DFT results

| crystal | system | theory | remark | result |
|---|---|---|---|---|
| InGaZnO4 (amorphous, low density, 5.24 g/cm³) | O atom (bonded to 1 In, 2 Ga and 1 Zn at 1.89 to 2.31 Å), pristine, quenched model 5 | LAK on r2SCAN geometries | such values missed their lab check; a learned potential made the glass | ¹⁷O quadrupolar coupling constant C_Q 2.57 MHz |
| a-SiO2 with 4.1 surface OH sites per nm² | band of the antisymmetric Si-C stretch of CH3 bonded to Si (mixed with the skeletal bend at Si bonded to two C and two O; rock of CH3 bonded to Si; one mode per cell) at the reacting site after the step O-H* + O-SiMe2(NMe2)* → (O)2SiMe2* + HNMe2 (earlier: SiMe2(NMe2)2 binds at O-H and loses NMe2 as HNMe2), simulation cell of 1.5 nm² | rev-vdW-DF2 | such values missed their lab check in r2SCAN+rVV10; one small patch, and a learned potential made the glass; the product may have lower forms | ν̃_harm 806 cm⁻¹ |